Within r2SCAN+U, MnCr2TeO8 (space group Cmmm, orthorhombic) is found to have a vibrational free energy F_vib at T = 50 K of 80 meV/atom, a vibrational free energy F_vib at T = 100 K of 79 meV/atom, a vibrational free energy F_vib at T = 200 K of 74 meV/atom, a vibrational free energy F_vib at T = 298 K of 63 meV/atom, a vibrational free energy F_vib at T = 600 K of -6 meV/atom and a vibrational free energy F_vib at T = 1000 K of -150 meV/atom.
Sr2ScGaO5 (space group Ima2, orthorhombic) was studied in r2SCAN, where its vibrational free energy F_vib at T = 50 K equals 57 meV/atom, its vibrational free energy F_vib at T = 100 K equals 55 meV/atom, its vibrational free energy F_vib at T = 200 K equals 44 meV/atom, its vibrational free energy F_vib at T = 298 K equals 25 meV/atom, its vibrational free energy F_vib at T = 600 K equals -72 meV/atom and its vibrational free energy F_vib at T = 1000 K equals -257 meV/atom.